r2SCAN ΔSCF on r2SCAN+rVV10 geometries run on clean Mo(110), surface Mo atom (bonded to H and 10 Mo, and to Si of the adsorbate; 0.1 Å above the adsorbate-free surface's top heavy atom; one of 5 alike) beside reacted trisilylamine (split into H7NSi3 (on Mo) and 2 × H (on Mo)), surface coverage 0.89 nm⁻² (remark: its lab check passed, but had no case like this; other products may be lower) finished: Mo 3d5/2 core-level binding energy relative to EF (calibrated against one experimental peak) = 227.71 eV, Mo 3d5/2 binding energy shift relative to the substrate peak = -0.19 eV, initial-state part of BE(Mo 3d5/2) − BE(substrate Mo 3d5/2) = -0.12 eV, ΔBE_final(Mo 3d5/2) vs. substrate peak = -0.07 eV
HSE06 ΔSCF on r2SCAN+rVV10 geometries run on amorphous InGaZnO4 with 6.9 OH groups/nm², Mo atom (in ClMoO2; bonded to 2 O and Cl, and to O of the surface) of reacted MoO2Cl2 (split into ClMoO2 (on O) and Cl (on Ga)), surface coverage 0.86 nm⁻² (remark: its lab check passed, but had no case like this; one small patch, and a learned potential made the glass; the surface is metastable, as it has a lower form; its calibration, in a metal, may not carry over; other products may be lower; less sure, as electrons probably drifted into a level that the hole pulls down; functionals disagree widely; less sure for a transition metal in a compound) finished: Mo 3d5/2 core-electron binding energy (CEBE) from the adsorbate-free substrate's vacuum level on a scale anchored to one measured line = 238.32 eV
PBEsol ΔSCF on r2SCAN geometries run on Mo(110)–amorphous SiO2–Mo(110) junction with O added at an areal density of 1.8 nm⁻², Mo atom (bonded to 1 O at 1.95 Å and 10 Mo at 2.62 to 3.25 Å; in the electrode's outer plane) in a stack (remark: atoms' shifts narrowly missed their lab check; one small model of the interface; the stack has a lower, rebuilt form) finished: Mo 3d5/2 core-level binding energy referenced to EF and calibrated against one experimental peak = 228.32 eV, shift in Mo 3d binding energy from its average over the electrode's interior molybdenum atoms = 0.19 eV, initial-state Mo 3d CLS (vs. electrode interior average) = 0.30 eV, final-state contribution to the Mo 3d core-level shift relative to the mean line inside the electrode = -0.11 eV
PBEsol ΔSCF on r2SCAN+rVV10 geometries run on α-cristobalite SiO2(101) with 4.9 single silanols per nm², Mo atom (in C6H16MoN3; bonded to 3 N, and to O of the surface) of the adsorbed product of the step O-Mo(NtBu)2(NMe2)* → O-Mo(NtBu)(NMe2)(NH)* + Me2C=CH2 (earlier: Mo(NtBu)2(NMe2)2 binds at O-H and loses NMe2 as HNMe2), coverage 0.61 per nm² (remark: its lab check passed, but had no case like this; its calibration, in a metal, may not carry over; the product may have lower forms; less sure for a transition metal in a compound) finished: Mo 3d5/2 core-electron binding energy (CEBE) from the adsorbate-free substrate's vacuum level on a scale anchored to one measured line = 236.16 eV
PBEsol ΔSCF on r2SCAN+rVV10 geometries run on clean Ir(111), Mo atom (bonded to 5 Cl, and to 3 Ir of the surface) of intact adsorbed MoCl5, surface coverage 0.98 nm⁻² (remark: its lab check passed, but had no case like this; may be in another magnetic state; its calibration, in a metal, may not carry over; less sure for a transition metal in a compound) finished: Mo 3d5/2 core-level binding energy relative to EF (calibrated against one experimental peak) = 228.63 eV
PBEsol ΔSCF on r2SCAN+rVV10 geometries run on clean Cu(100), Mo atom (in ClMoO2; bonded to 2 O and Cl, and to Cu of the surface) of reacted MoO2Cl2 (split into ClMoO2 (on Cu) and Cl (on Cu)), surface coverage 0.99 nm⁻² (remark: its lab check passed, but had no case like this; its calibration, in a metal, may not carry over; other products may be lower; less sure for a transition metal in a compound) finished: Mo 3d5/2 core-level binding energy relative to EF (calibrated against one experimental peak) = 229.20 eV
PBEsol ΔSCF on r2SCAN+rVV10 geometries run on ZnO(0001) (wurtzite, hydroxylated, 5.6 bridging OH/nm²), Mo atom (bonded to 2 O and 2 Cl, and to O of the surface) of intact adsorbed MoO2Cl2, surface coverage 0.92 nm⁻² (remark: its lab check passed, but had no case like this; the slab has an unscreened polarization field; partly dissociated, with a bond stretched by over 18%; the slab's own field lowers the top's lines by roughly 0.2 eV against the substrate's; its calibration, in a metal, may not carry over; a bond of the surface opens; less sure, as electrons probably drifted into a level that the hole pulls down; functionals disagree widely; less sure for a transition metal in a compound) finished: Mo 3d5/2 core-electron binding energy (CEBE) from the adsorbate-free substrate's vacuum level on a scale anchored to one measured line = 234.95 eV
PBEsol ΔSCF on r2SCAN+rVV10 geometries run on clean Al(111), Mo atom (in Cl2MoO; bonded to O and 2 Cl, and to 3 Al of the surface) of the adsorbed product of the step MoO2Cl2 → MoOCl2* + O*, surface coverage 0.91 nm⁻² (remark: its lab check passed, but had no case like this; its calibration, in a metal, may not carry over; the product may have lower forms; about the mean of a spin-split line; less sure for a transition metal in a compound) finished: Mo 3d5/2 core-level binding energy relative to EF (calibrated against one experimental peak) = 228.18 eV
HSE06 ΔSCF on r2SCAN+rVV10 geometries run on Si(100)-(2×1), with one OH and one H on each dimer, and every OH on the same side of the row, Mo atom (in Cl2MoO2; bonded to 2 O and 2 Cl, and to Si of the surface) of reacted MoO2Cl2 (inserted into a surface Si-Si bond), coverage 0.85 per nm² (remark: its lab check passed, but had no case like this; its calibration, in a metal, may not carry over; other products may be lower; less sure, as electrons probably drifted into a level that the hole pulls down; functionals disagree widely; less sure for a transition metal in a compound) finished: Mo 3d5/2 core-electron binding energy (CEBE) from the adsorbate-free substrate's vacuum level on a scale anchored to one measured line = 235.79 eV
r2SCAN ΔSCF on r2SCAN+rVV10 geometries run on bare NiAl(110), Mo atom (bonded to 6 C) of intact adsorbed Mo(CO)6, coverage 1.08 per nm² (remark: its lab check passed, but had no case like this; its calibration, in a metal, may not carry over; at best metastable, as a reacted form is lower; less sure for a transition metal in a compound) finished: Mo 3d5/2 core-level binding energy relative to EF (calibrated against one experimental peak) = 228.60 eV
RPBE ΔSCF on r2SCAN+rVV10 geometries run on O/TiN(111) (1 ML in bulk-continuation N sites, 1/3 of the O present as OH), Mo atom (in C8H27MoN4; bonded to 4 N, and to O of the surface) of reacted Mo(NMe2)4 (turned into C8H27MoN4 (with H3 from the slab, on O)), surface coverage 1.08 nm⁻² (remark: its lab check passed, but had no case like this; an idealized termination; its calibration, in a metal, may not carry over; other products may be lower; less sure for a transition metal in a compound) finished: Mo 3d5/2 core-level binding energy relative to EF (calibrated against one experimental peak) = 227.70 eV